Computed values

Within r2SCAN, HfTi3N (C2/m) is found to have a heat of formation of -0.83 eV per atom.

Within r2SCAN, the (131) low-temperature orthorhombic lanthanum cuprate surface is found to have a vacuum work function of 4.45 eV.

Ce5AgSn3 (P63/mcm) was studied in r²SCAN+rVV10, where its volume equals 29.1 A^3/atom.

the (011) NiGeSb surface (#61) (NSP calculation) was studied in r²SCAN+rVV10, where its surface energy σ equals 1.17 J m-2.